Simulation summary

* AuCuSc2Te4 in I-42m: PET-OMAD-S+D3(BJ) (machine-learned potential) lowest Γ-point phonon frequency excluding acoustic modes (imaginary reported as negative) -29.67 cm^-1
* TiPd2 in I4/mmm: WC+SOC electronic density of states near the Fermi level (within about 0.2 eV) 0.723 states/eV per atom, average electron speed at the Fermi level 3.090 10⁵ m/s
* Ge5Si3 in R3m, -1.2% uniaxial strain along [11-20]: GFN1-xTB (tight binding) (remark: without LO-TO splitting) highest-frequency Γ mode without LO–TO splitting 337 cm^-1
* ZrTiAu in I4mm: HISS+SOC electronic density of states near the Fermi level (within about 0.2 eV) 0.261 states/eV per atom, average electron speed at the Fermi level 5.584 10⁵ m/s
* Au2GeSb in R-3m: PBEsol lowest Γ-point phonon frequency excluding acoustic modes (imaginary reported as negative) 85.28 cm^-1
* Na2ZnSiSe4 in I-42m: N12 low-frequency dielectric constant 12.0
* Ti2V2Au in I4/mmm: PBEsol basal-plane ρλ 8.054 10⁻¹⁶ Ω m², ρ × λ parallel to the c axis 16.48 10⁻¹⁶ Ω m², Poisson's ratio (Hill) 0.371, longitudinal sound speed in the polycrystalline material 5.084 km s⁻¹, transverse elastic wave velocity in the polycrystal 2.299 km s⁻¹, Debye temperature from elastic wave velocities 313.4 K
* WC-type ZrSe: LDA electronic density of states near the Fermi level (within about 0.2 eV) 0.105 states/eV per atom
* ilmenite-type sodium manganese trichloride, +3% biaxial strain in the (11-20) plane: LMBJ magnetic moment 1.00 μB per atom
* Mg2PtAuSb2 in P-4m2: r2SCAN calculated band gap E_g 0.00 eV
* Al2CS in I-42d: OFR2 average electron effective mass 0.33 m_e
* WFeCoSi in F-43m: LDA electronic density of states near the Fermi level (within about 0.2 eV) 1.120 states/eV per atom, average electron speed at the Fermi level 2.128 10⁵ m/s, spin polarization around the Fermi energy -38.59 %, largest atomic spin magnetic moment 1.141 μB
* AuAlS2 in R-3m, +1% biaxial strain in the (0001) plane: PBEsol calculated minimum direct band gap 2.019 eV
* TaRuFeZn in F-43m: LAK (remark: doubtful) atomic volume 14.8 Å³/atom
* Ti3GaC in Pm-3m: HSE06 electronic density of states near the Fermi level (within about 0.4 eV) 0.442 states/eV per atom
* Al3BP3Sb in Amm2: HSE06 calculated band gap E_g 1.39 eV
* Rb3YBr6 in R-3: r²SCAN+rVV10 atomic volume 39.5 Å³/atom
* WIr2Cu in I4/mmm: MACE-MPA-0 (machine-learned potential) atomic volume 14.1 Å³/atom
* AsAt3 in R-3, at 6 GPa: LDA lowest Γ-point phonon frequency excluding acoustic modes (imaginary reported as negative) 42.52 cm^-1
* WV3N4 in Pmm2, on the lattice of WMo3N4: optB88-vdW electronic density of states near the Fermi level (within about 0.2 eV) 0.449 states/eV per atom
* stannite Cu2CdSnS4 in I-42m: r2SCAN (remark: without LO-TO splitting) highest-frequency Γ mode without LO–TO splitting 346 cm^-1
* CaCuGe in P-6m2: LDA formation enthalpy -0.51 eV per atom
* ordered AuSI0.75Br0.25 in P1: r²SCAN+D3(BJ) formation enthalpy -0.20 eV per atom
* LaNiSi2 in R-3m: MACE-MPA-0 (machine-learned potential) formation enthalpy -0.79 eV per atom
* Pb5SiC2 in R3m: BLYP formation enthalpy 0.85 eV per atom
* B2 PdAl in Pm-3m, -1.2% biaxial strain in the (001) plane: HSE06 (remark: doubtful: the k-mesh, or the interpolation on it, may be too coarse) atomic volume 14.1 Å³/atom
* Fr2MgTe2 in Ibam: r2SCAN lowest Γ-point phonon frequency excluding acoustic modes (imaginary reported as negative) 31.67 cm^-1, ε_∞ (isotropic average) 4.061, zero-frequency electronic refractive index (directional average) 2.015
* Ag2CaPbCl6 in R3: MACE-MPA-0 (machine-learned potential) formation enthalpy -1.36 eV per atom
* HfTiCN in R3m, at 7.5 GPa: PET-OMat-S (machine-learned potential) atomic volume 10.7 Å³/atom
* MgZn3Se4 in Pmm2: PET-OMat-S (machine-learned potential) atomic volume 24.4 Å³/atom
* Cs4AuLiAs2 in C2/m: evGW@r²SCAN calculated minimum direct band gap 2.145 eV
* Cd2HgSe3 in Cc: r2SCAN formation enthalpy -0.59 eV per atom